| Compound | Symmetry | System | Functional | Remark | Result |
|---|---|---|---|---|---|
| W(110), with half a layer of O in threefold hollows (2×1) | - | band of the antisymmetric deformation of CH3 bonded to Si (6 modes per cell) at the reacting site after the step SiMe3(NMe2) → SiMe3* + NMe2*, 1.1 nm² cell | GGA-PBEsol | such values missed their lab check in r2SCAN+rVV10; the product may have lower forms | intensity-weighted band center in the harmonic approximation 1381 cm^-1 |
| Ta | Im-3m | randomly placed Hf atoms on Ta sites, 3.0 per 100 lattice sites | r2SCAN on PBEsol geometries | - | Fermi-level DOS per atom 1.2 states/(eV atom) |
| corundum (Al2O3) | - | N incorporated on the O sublattice neighboring Ge incorporated on the Al sublattice, charge -1, spin 1/2, about C1 symmetry, nucleus: O with 3 Al at 1.79 to 1.91 Å, 2.39 Å from the atom with the most spin | r2SCAN on HSE06 geometries | this charge is never the stable one | ¹⁷O quadrupole coupling constant 2.55 MHz; net spin within the atom's Voronoi cell 0.097 electrons |
| clean (100) surface of germanium with p(2×2) ordering of buckled dimers | - | C atom (bonded to 3 C) of intact adsorbed Ru(EtCp)2, coverage 0.78 per nm² | r2SCAN ΔSCF on r2SCAN+rVV10 geometries | not checked against measurements; partly dissociated, with a bond stretched by over 18%; less sure, as electrons probably drifted into a level that the hole pulls down | core-level C 1s binding-energy shift (relative to C bonded to 3 C and Ru in gaseous Ru(EtCp)2) -0.62 eV; final-state (screening) part of the C 1s shift (relative to C bonded to 3 C and Ru in gaseous Ru(EtCp)2) -2.32 eV |
| amorphous phase of In-Ga-Zn-O with 1:4:1 cation stoichiometry | - | Ga atom (neighbours O at 1.83, 1.89 and 1.91 Å; H at 1.55 Å; nearest metal Zn at 3.12 Å; 1.55 Å from the defect) at an O vacancy with one H 2.5 Å away (charge +1; as H on metal; the missing O was bonded to 3 Ga; the metals nearest to the vacant site are Ga at 1.8 Å, Ga at 2.2 Å, Ga at 2.3 Å, Zn at 2.8 Å and Ga at 3.1 Å) | r²SCAN | not checked against measurements; a learned potential made the glass; without the cell's charged background, about 0.2 eV higher per unit of positive charge; with the core hole its sign may differ | initial-state ΔBE(Ga 1s) vs. the Ga mean in the defect-free film -0.16 eV; initial-state gallium 1s core-electron binding energy minus that of the same atom without the defect -0.43 eV |
| hydroxylated β-Ga2O3(010), with 5.8 terminal OH and 5.8 bridging OH per nm² | - | reaction O-H* + GaBr3 → O-GaBr2* + HBr (first ligand exchange), 1.37 nm² cell | r2SCAN+rVV10 | the saddle may be that of another motion | ΔZPE of the activation barrier (from an intermediate) -0.13 eV; ΔZPE of the transition state relative to the separated reactants -0.12 eV |
| ordered Hf0.5Zr0.5O2 | Pc | O vacancy neighboring Y incorporated on the Hf sublattice, polar orthorhombic phase, Hf and Zr in alternate (001) planes, charge -1, on the O site with 2 Hf at 2.12 to 2.24 Å and 2 Zr at 2.15 to 2.26 Å | r²SCAN | such values missed their lab check, which had only other elements; the frozen core may make Hf's shifts 10 to 20% too large | ΔE_B(Hf 4f) w.r.t. perfect bulk (initial-state approx., 1 atom, 2.8 Å from defect center) -0.41 eV |
| gas-phase ligand exchange Ir(Me-amd)(CO)2 + SiH2Cl2 → IrCl(CO)2 + SiH2ClN(C(CH3)(NCH3))(CH3) | - | Me-amd: N,N'-dimethylacetamidinate | ωB97X-D3(BJ) | - | Ir-Cl bond length in the first product (bond formed by the reaction) 2.23 Å; BO_Mayer(Ir–Cl) of the new bond in product 1 0.98; Hirshfeld charge q(Ir) in the first product 0.11 e; distance between the newly bonded Si and N atoms in the second product 1.79 Å; Si-N Mayer BO (bond formed, product 2) 1.37; Hirshfeld charge on Si in the second product 0.33 e |